Simulation summary

orthorhombic Al2Ga2N3P [Pmm2, orthorhombic]; PET-OMAD-S (machine-learned potential); volume 13 Å³ per atom
triclinic ClCsHORb [P1, triclinic], +0.75% biaxial strain parallel to (001); hybrid DFT (HSE06); volume 29 Å³ per atom